According to r2SCAN+D3(BJ), CaGeSeO$_6$ (P312, No. 149) (remark: doubtful) has a hole mass (harmonic mean over directions) of 5.449 m_e. According to DFT-HSE06, AgBi3O4Br2 (Amm2) (remark: doubtful) has a hole mass (harmonic mean over directions) of 3.946 m_e.